Calculated properties

r2SCAN+rVV10 gives Zr2SnO6 (space group No. 12) a calculated minimum direct band gap of 3.43 eV.

DFT-HSE06 predicts that RbNaGe2I6 (space group No. 1) has a calculated minimum direct band gap of 2.52 eV.

DFT-HSE06 predicts that RbIF2 (space group Pa-3) has a calculated minimum direct band gap of 4.76 eV.

DFT-HSE06 gives Li2TlAlS4 (space group No. 121) a calculated minimum direct band gap of 2.52 eV.

Experimentally, PbBi2Se4 (R-3m) has a band gap of 0.32 eV. DFT-HSE06 predicts that PbBi2Se4 (space group No. 166) has a calculated minimum direct band gap of 0.90 eV.

r2SCAN+rVV10 gives RbKWO4 (space group C2/m) a calculated minimum direct band gap of 5.37 eV.

Experiment gives SrO (NaCl structure, Fm-3m) a smallest direct gap of 5.79 eV (2 K, at X). DFT-HSE06 predicts that SrO (space group No. 194) has a calculated minimum direct band gap of 4.95 eV.

DFT-HSE06 gives rorisite (CaClF) a calculated minimum direct band gap of 7.26 eV.

DFT-HSE06 gives LuAlO3 (space group Pnma) a calculated minimum direct band gap of 7.84 eV.

DFT-HSE06 predicts that LiCu2VO4 (space group No. 82) has a calculated minimum direct band gap of 2.50 eV.

DFT-HSE06 gives BeSn2F6 (space group C2) a calculated minimum direct band gap of 4.77 eV.

Measurements on CsH (Fm-3m) find a band gap of 4.4 eV (at zero pressure). DFT-HSE06 gives CsCl-type CsH (space group No. 221) a calculated minimum direct band gap of 3.66 eV.

DFT-HSE06 gives Ge(NH3)Br2 (space group No. 8) a calculated minimum direct band gap of 3.58 eV.

DFT-HSE06 predicts that CuAlSi2As4 (space group No. 121) has a calculated minimum direct band gap of 0.90 eV.

DFT-HSE06 predicts that ReP3 (space group Pnma) has a calculated minimum direct band gap of 0.55 eV.

DFT-HSE06 gives RbTl2BSe3 (space group No. 11) a calculated minimum direct band gap of 1.70 eV and a calculated band gap in the presence of spin-orbit coupling of 1.48 eV.

DFT-HSE06 gives Y2WO6 (space group No. 19) a calculated minimum direct band gap of 4.86 eV.

When LaCuOSe (P4/nmm) is measured, the band gap is 2.8 eV (ZrCuSiAs type). HSE06+D3 gives LaCuOSe (space group No. 129) a calculated minimum direct band gap of 2.66 eV and a D_calc of 7.17 g/cm^3.

DFT-r2SCAN predicts that CaO2 (space group No. 205) has a calculated minimum direct band gap of 4.09 eV.

DFT-HSE06 predicts that CsOCN (space group No. 99) has a calculated minimum direct band gap of 5.68 eV.

DFT-r2SCAN gives Li2PoO3 (space group No. 2) (no spin) a calculated minimum direct band gap of 3.74 eV.

r2SCAN+rVV10 gives K3BC2N2 (space group I4/mmm) a calculated minimum direct band gap of 1.89 eV.

DFT-HSE06 predicts that Rb2O2·2H2O (space group Immm) has a calculated minimum direct band gap of 4.83 eV.

DFT-HSE06 gives ZrSn(BO3)2 (space group No. 148) a calculated minimum direct band gap of 4.59 eV.